TaSi5C6 (P3m1) by MACE-MPA-0 (machine-learned potential) => bulk modulus 205 GPa
orthorhombic Sn$_2$CGe (#31) by MACE-MPA-0 (machine-learned potential) => bulk modulus 78 GPa